r2SCAN+rVV10 gives a 4-layer stack of BN in Ab Bc Ab Bc stacking (bottom-up stacking notation, uppercase anions, clamped-ion calculation in an external out-of-plane field D/ε0 (up is positive)) (remark: not checked against measurements) a calculated E_CBM − E_VBM at -0.4 V/nm of 4.862 eV, a calculated E_CBM − E_VBM at 0 V/nm of 4.941 eV, a calculated E_CBM − E_VBM at 0.4 V/nm of 4.942 eV and a calculated E_CBM − E_VBM at 1 V/nm of 4.837 eV.